orthorhombic Na2CoSe2 (Ibam, No. 72), neutral Co antisite on the Na site, 30-atom supercell / DFT-HSE06 (remark: not the ground state) / total spin magnetic moment of the cell 20 μ_B / maximum spin magnetic moment on a single atom 2.489 μ_B
zinc-blende InN, Ni substitutional on In, 6.25% Ni-doped / DFT (LDA) / total spin magnetic moment of the cell 2.926 μ_B / maximum spin magnetic moment on a single atom 1.580 μ_B
Sc2PbHfO6 (R3), Cd substituting for Sc (site 2 of 2), 1 in 8 / TM / total spin magnetic moment of the cell 1 μ_B / maximum spin magnetic moment on a single atom 0.207 μ_B
rhombohedral Cd7S4Se3 (R3, No. 146), P substitutional on S (site 1 of 2), 1 of 8 replaced / DFT-r2SCAN (remark: doubtful) / total spin magnetic moment of the cell 1 μ_B / maximum spin magnetic moment on a single atom 0.154 μ_B
In2GaAlSb4 (P-4m2), neutral Sb-on-In antisite (site 3 of 3), 32-atom cell / r2SCAN+D3(BJ) / total spin magnetic moment of the cell 0.000 μ_B / maximum spin magnetic moment on a single atom 0.000 μ_B
PbFCl-type CaHCl (P4/nmm, No. 129), O substitutional on Cl, 1 of 16 replaced / r2SCAN+D3(BJ)-ATM / total spin magnetic moment of the cell 1 μ_B / maximum spin magnetic moment on a single atom 0.839 μ_B
trigonal TlCdSbCl6 (P312, No. 149), neutral missing Cl atom, 27-atom supercell / DFT-r2SCAN / total spin magnetic moment of the cell 0.999 μ_B / maximum spin magnetic moment on a single atom 0.369 μ_B
cubic ordered FrCl0.25Br0.75 (Pm-3m, No. 221), S substitutional on Br, 1 of 12 replaced / DFT-r2SCAN / total spin magnetic moment of the cell 1 μ_B / maximum spin magnetic moment on a single atom 0.896 μ_B
cubic Au (Fm-3m, No. 225), substitutional vanadium dopant, 1 of 27 replaced / DFT-PBEsol (remark: doubtful) / total spin magnetic moment of the cell 3.615 μ_B
tetragonal Li2CrF6 (P4_2/mnm, No. 136), Pd substitutional on Li, 1 of 8 replaced / r2SCAN+rVV10 / total spin magnetic moment of the cell 11 μ_B / maximum spin magnetic moment on a single atom 2.126 μ_B
reidite (ZrSiO4), Sb substitutional on Zr, 1 of 4 replaced / BLYP (remark: doubtful) / total spin magnetic moment of the cell 0.158 μ_B / maximum spin magnetic moment on a single atom 0.045 μ_B
tetragonal Cu2TlAlSe4 (I-42m, No. 121), Mn substitutional on Cu, 1 of 8 replaced / DFT-r2SCAN (remark: doubtful: the moment doesn't fit the electron count, so bands are partly filled on this k-mesh) / total spin magnetic moment of the cell 4.667 μ_B / maximum spin magnetic moment on a single atom 4.344 μ_B